Computed values

MgIr<sub>2</sub>Ga (P4/mmm), -1.5% (100) biaxial strain / HSE / density of states within about 0.2 eV of the Fermi level: 0.203 states/eV per atom / mean Fermi velocity: 11.37 10⁵ m/s / energy relative to the unstrained cell: 8.631 meV/atom / mean in-plane stress, positive in tension: -6.769 GPa
Co<sub>3</sub>Ge (I4/mmm) / DFT-LDA / density of states within about 0.2 eV of the Fermi level: 1.436 states/eV per atom / mean Fermi velocity: 1.634 10⁵ m/s / spin polarisation near the Fermi level: 12.17 % / largest spin moment on one atom: 0.772 μB
Y<sub>3</sub>Si<sub>2</sub> (R-3m) / HSE06+D3(BJ) / density of states within about 0.2 eV of the Fermi level: 0.886 states/eV per atom
SrCo<sub>2</sub>Sn<sub>2</sub> (I4/mmm) / DFT-LDA / density of states within about 0.2 eV of the Fermi level: 0.753 states/eV per atom